Computed values

compound, system, theory, remark, surface deformation energy [eV], E_def(adsorbate) [eV], adsorbate-surface interaction energy E_int at the adsorbed geometry [eV], non-local van der Waals contribution to the adsorption energy [eV], zero-point energy change upon adsorption (ΔZPE) [eV], maximum harmonic frequency of the adsorbate [cm⁻¹]
ZrCl4 on non-crystalline SiO2 with 4.1 F per nm², "non-dissociative adsorption, θ = 0.69 nm⁻²", r²SCAN+rVV10, "one small patch, and a learned potential made the glass; the surface is metastable, as it has a lower form", 0.04, 0.11, -0.79, -0.43, 0.02, 424